DFT results

Compound & Symmetry & System & Method & Result & lab value \\
\hline
T2-W5SiB2 & - & spin-orbit: if heavy & Eliashberg theory (on r²SCAN's linear response, with PBEsol's spin-orbit correction) & superconducting temperature by isotropic Eliashberg theory 6.1 K; superconducting temperature by anisotropic Eliashberg theory in r2SCAN, with any correction for spin-orbit coupling 6.2 K; electron-phonon coupling λ 0.75; logarithmic mean energy of the phonons that couple in r2SCAN, with any correction for spin-orbit coupling 17.9 meV; Sommerfeld coefficient γ in r2SCAN, with any correction for spin-orbit coupling 15.07 mJ/(mol K²); London penetration depth without defects in r2SCAN, with any correction for spin-orbit coupling 58 nm & superconducting temperature 5.8 K (Mo5SiB2 type (T2), polycrystal, SQUID magnetic susceptibility) \\
SrPt2Si & R-3m & - & isotropic Eliashberg theory in r²SCAN & superconducting temperature by isotropic Eliashberg theory 1.5 K & - \\
CdSiTe3 & P-31m & spin-orbit: if heavy & Eliashberg theory (on r²SCAN's linear response, with PBEsol's spin-orbit correction) & superconducting temperature by isotropic Eliashberg theory 0.5 K; superconducting temperature by anisotropic Eliashberg theory in r2SCAN, with any correction for spin-orbit coupling 0.6 K; electron-phonon coupling λ 0.52; logarithmic mean energy of the phonons that couple in r2SCAN, with any correction for spin-orbit coupling 6.3 meV; Sommerfeld coefficient γ in r2SCAN, with any correction for spin-orbit coupling 11.32 mJ/(mol K²); London penetration depth without defects in r2SCAN, with any correction for spin-orbit coupling 121 nm & - \\
TaSi2P4 & R3m & spin-orbit: if heavy & Eliashberg theory (on r²SCAN's linear response, with PBEsol's spin-orbit correction) & superconducting temperature by isotropic Eliashberg theory 5.9 K; superconducting temperature by anisotropic Eliashberg theory in r2SCAN, with any correction for spin-orbit coupling 7.5 K; electron-phonon coupling λ 0.88; logarithmic mean energy of the phonons that couple in r2SCAN, with any correction for spin-orbit coupling 11.7 meV; Sommerfeld coefficient γ in r2SCAN, with any correction for spin-orbit coupling 9.40 mJ/(mol K²); London penetration depth without defects in r2SCAN, with any correction for spin-orbit coupling 127 nm & - \\
V11RuSi4 & I-42m & spin-orbit: if heavy & isotropic Eliashberg theory in r²SCAN & superconducting temperature by isotropic Eliashberg theory 14.3 K & - \\
trigonal barium silicide & P-3m1 & - & isotropic Eliashberg theory in r²SCAN & superconducting temperature by isotropic Eliashberg theory 0.1 K & superconducting temperature 6.8 K (EuGe2 type, high-pressure-synthesised form) \\
Ta4MoC4 & I4/m & spin-orbit: if heavy & Eliashberg theory (on r²SCAN's linear response, with PBEsol's spin-orbit correction) & superconducting temperature by isotropic Eliashberg theory 0.6 K; superconducting temperature by anisotropic Eliashberg theory in r2SCAN, with any correction for spin-orbit coupling 0.7 K; electron-phonon coupling λ 0.42; logarithmic mean energy of the phonons that couple in r2SCAN, with any correction for spin-orbit coupling 24.5 meV; Sommerfeld coefficient γ in r2SCAN, with any correction for spin-orbit coupling 7.44 mJ/(mol K²); London penetration depth without defects in r2SCAN, with any correction for spin-orbit coupling 62 nm & - \\
Ta2V3Ge & Cmcm & - & isotropic Eliashberg theory in r²SCAN & superconducting temperature by isotropic Eliashberg theory 6.5 K & - \\
Nb8CuCd & P4mm & spin-orbit: if heavy & isotropic Eliashberg theory in r²SCAN & superconducting temperature by isotropic Eliashberg theory 7.1 K & - \\
V6CoGa & Pm-3 & spin-orbit: if heavy & isotropic Eliashberg theory in r²SCAN & superconducting temperature by isotropic Eliashberg theory 20.6 K & - \\
Ho3Tm2S6 & C2/m & - & isotropic Eliashberg theory in r²SCAN & superconducting temperature by isotropic Eliashberg theory 0.4 K & - \\
Sc4Se3S & R-3m & spin-orbit: if heavy & isotropic Eliashberg theory in r²SCAN & superconducting temperature by isotropic Eliashberg theory 2.8 K & - \\
YZn10Al2 & Fmmm & - & isotropic Eliashberg theory in r²SCAN & superconducting temperature by isotropic Eliashberg theory 0.2 K & - \\
Ti2VMoC4 & P6_3/mmc & - & isotropic Eliashberg theory in r²SCAN & superconducting temperature by isotropic Eliashberg theory 0.7 K & - \\
HfTaN2 & Pbcm & - & isotropic Eliashberg theory in r²SCAN & superconducting temperature by isotropic Eliashberg theory 1.0 K & - \\
Nb5BeZn2 & I4/mcm & spin-orbit: if heavy & isotropic Eliashberg theory in r²SCAN & superconducting temperature by isotropic Eliashberg theory 3.8 K & - \\